Within DFT-r2SCAN, reidite-type HfSiO4 is found to have a net magnetic moment μ of 0.0 μB/atom.
Within a calculation of effective masses (r²SCAN on HSE06+D3's structure, without spin-orbit coupling), AlGeSe (space group R-3m) is found to have a ⟨mh*⟩ of 0.41 m0, an electron density-of-states effective mass of 1.69 m0, a lightest principal electron mass of 0.48 m0, a m*e along the heaviest axis of 0.64 m0, an interband spacing to the next-higher band at the electron band edge of 0.37 eV and a m*_DOS,h of 1.63 m0.
B2 LuZn (space group Pm-3m) was studied in DFT-r2SCAN, where its ΔHf equals -0.4 eV per atom.
Within DFT-r2SCAN, NaBeH3 (space group Pm-3m) is found to have a net magnetic moment μ of 0.0 μB/atom.